CaMnSe2 [R-3m] by r2SCAN → minimum manganese–selenium bond distance d$_{min}$ 2.76 angstrom, minimum calcium–selenium bond distance d$_{min}$ 2.93 angstrom
argyrodite Cu$_7$PSe$_6$ [P2$_1$3] by r2SCAN → minimum phosphorus–selenium bond distance d$_{min}$ 2.21 angstrom, minimum copper–selenium bond distance d$_{min}$ 2.25 angstrom
CuBrCl$_4$ [C2/c] by r2SCAN+rVV10 → minimum copper–chlorine bond distance d$_{min}$ 2.31 angstrom, minimum bromine–chlorine bond distance d$_{min}$ 2.37 angstrom
Fe$_4$Rb$_2$O$_7$ [P$\bar{3}$1m] by r2SCAN+U → minimum iron–oxygen bond distance d$_{min}$ 1.89 angstrom, minimum rubidium–oxygen bond distance d$_{min}$ 2.93 angstrom